| Formula | Theory | Remark | Result |
|---|---|---|---|
| Li$_2$O(111)/TaBO$_4$(100) interface | r2SCAN+rVV10 with HSE06 band edges | - | valence offset (film less substrate) -0.614 eV; conduction offset (film less substrate) 0.759 eV |
| P63/mmc Zr(0001) on Pnma SrCaSi(001) | r2SCAN+rVV10 | - | shortest distance across 2.79 Å; interface dipole 2.14 eV |
| BaMg$_2$As$_2$(0001)/Bi$_2$Te$_2$Se(0001) | r2SCAN+rVV10 | - | work of separation 0.471 J/m²; shortest distance across 2.97 Å; interface dipole -0.448 eV |
| Cr$_2$AlC(10$\bar{1}$0)/NaScO$_2$(0001) | r2SCAN+rVV10 | this method failed a lab check: work of separation | work of separation 0.597 J/m² |